PET-OMAD-S (machine-learned potential) predicts that CoNiAl$_{2}$ intermetallic (P4/mmm) (at 6 gigapascals) has a lowest zone-center optical phonon frequency (negative if imaginary) of 194.1 1/cm.

PBEsol predicts that CuCo$_{3}$ intermetallic (P4/mmm) has a lowest zone-center optical phonon frequency (negative if imaginary) of 146.8 1/cm.

PBEsol gives hexagonal trilithium phosphide (P6$_{3}$/mmc) (ε$_{biax}$ = +1% in the (11$\bar{2}$0) plane) a lowest zone-center optical phonon frequency (negative if imaginary) of 125.5 1/cm.

PET-OMAD-S (machine-learned potential) predicts that HfZrSi2 (Cmmm) has a lowest zone-center optical phonon frequency (negative if imaginary) of -55.05 1/cm.

PBE gives SnTeO5 (Pnma) a lowest zone-center optical phonon frequency (negative if imaginary) of -163.4 1/cm.

r²SCAN+rVV10 predicts that HfZrS2Se2 (P-3m1) has a lowest zone-center optical phonon frequency (negative if imaginary) of 25.30 1/cm.

LDA gives Al$_{3}$BP$_{4}$ (P$\bar{4}$3m) a lowest zone-center optical phonon frequency (negative if imaginary) of 151.0 1/cm.

PW91 gives KMgAs (potassium magnesium arsenide) (P4/nmm) a lowest zone-center optical phonon frequency (negative if imaginary) of 92.36 1/cm.